Simulation summary

Within RPBE, He migration by the interstitial mechanism in Cu in Fm-3m (path: the lowest for long-range travel) (remark: the same calculation in PBEsol missed its lab check) is found to have a lowest eigenvalue of the saddle-point elastic dipole tensor relative to the orientation-averaged ground state (positive for lattice expansion) of -2.0 eV, a ΔP_2 (ΔP_1 ≤ ΔP_2 ≤ ΔP_3), principal values of the saddle-point elastic dipole minus the orientation-averaged ground-state dipole, positive = expansive of 0.7 eV and a maximum eigenvalue of the elastic dipole difference P_saddle − ⟨P_gs⟩, with ⟨ ⟩ the average over orientations (positive = expansive) of 0.7 eV.